DFT results

Calculations on polar orthorhombic (Pca21) Hf0.5Zr0.5O2 with Se on 3.12% of the anion sites (stress-free, one quasi-random Hf16Zr16O62Se2 cell, single domain, axis 1 the long one and 3 along the polarization as counted from fluorite) with r2SCAN meta-GGA (remark: not checked against measurements) yield an elastic stiffness constant C11 of 352 GPa, an elastic stiffness constant C22 of 345 GPa, an elastic stiffness constant C33 of 342 GPa, an elastic stiffness constant C23 of 122 GPa, an elastic stiffness constant C13 of 103 GPa and an elastic stiffness constant C12 of 153 GPa.